Simulation summary

crystal; system; functional; net spin magnetization summed over all As sites [electrons]; net spin magnetization summed over all Ga sites [electrons]; net spin magnetization summed over all Te sites [electrons]
GaAs; As-Te pair (As_Ga–Te_As), 0 charge state, S = 1/2, near-C3v symmetry; DD-PBE0 on HSE06 geometries; 0.78; 0.20; 0.02